one-shot HSE06 on r2SCAN+rVV10 orbitals and geometries gives an unsupported (101) nanosheet comprising 8 cationic layers of orthorhombic Pbcn-ZrO2 (hkl in the 5.0 × 5.6 × 5.2 Å cell setting, 3 H2O/41 Å² adsorbed on each face) (remark: not checked against measurements; the Pbcn crystal isn't quite a minimum) an energy relative to the bulk monoclinic (P21/c) phase and free H2O at 0 K of 103.1 meV per cation.
LDA on r2SCAN+rVV10 geometries gives a substrate-free Hf0.5Zr0.5O2 film 8 cation layers thick, cut parallel to the (011) plane of the monoclinic P21/c crystal (alternating planes of hafnium and zirconium, uptake of 1 H2O per 38 Å² cell on each face) (remark: not checked against measurements) an energy relative to the bulk monoclinic (P21/c) phase and free H2O at 0 K of 219.5 meV per cation.